Computed values

1. Pt2NiAl (space group Fm-3m): r²SCAN imaginary dielectric function ε<sub>2</sub> (interband only) at 3 eV 16, imaginary dielectric function ε<sub>2</sub> (interband only) at 5 eV 6.0
2. CaCu<sub>2</sub>Si (space group Cmcm): r²SCAN resistivity–mean free path product along the worst axis 24.1 ×10⁻¹⁶ Ω m²
3. ZrWAl<sub>6</sub> (space group P4/mmm): r²SCAN single-crystal elastic constant C11 225 GPa, single-crystal elastic constant C12 121 GPa, single-crystal elastic constant C13 56.4 GPa, single-crystal elastic constant C33 272 GPa, single-crystal elastic constant C44 110 GPa, single-crystal elastic constant C66 144 GPa
4. Y<sub>2</sub>Pd<sub>3</sub> (space group Cmce): r²SCAN nearest-neighbour spacing d(Pd–Pd) 2.67 Å, minimum Y–Pd interatomic distance 2.84 Å
5. Cs<sub>2</sub>TeBr<sub>4</sub>Cl<sub>2</sub> (space group I4/mmm): r²SCAN+rVV10 minimum Te–Cl interatomic distance 2.56 Å, minimum Te–Br interatomic distance 2.71 Å, minimum Cs–Br interatomic distance 3.79 Å
6. K<sub>3</sub>Pt<sub>2</sub>S<sub>4</sub> (space group Cmcm): r²SCAN+rVV10 saturation magnetization 0.049 T, spin polarization at E<sub>F</sub> -62 %
7. Bi<sub>3</sub>SbTe<sub>6</sub> (space group R-3m): r²SCAN+rVV10 shifted to the HSE06 gap RI (long-wavelength limit) 5.23, high-frequency dielectric constant 27.3, refractive index at a wavelength of 589 nm 6.72, static electronic birefringence 0.298, double refraction for 589 nm light 1.397, photon energy at which the direct absorption coefficient reaches 1 μm⁻¹ 0.96 eV
8. Ti<sub>3</sub>NiIr<sub>2</sub>ZnAl<sub>2</sub> (space group Amm2): r²SCAN average QTAIM atomic volume of Ti 9.8 Å^3, average QTAIM atomic volume of Ni 21.1 Å^3, average QTAIM atomic volume of Ir 25.6 Å^3, average QTAIM atomic volume of Zn 13.9 Å^3, average QTAIM atomic volume of Al 7.7 Å^3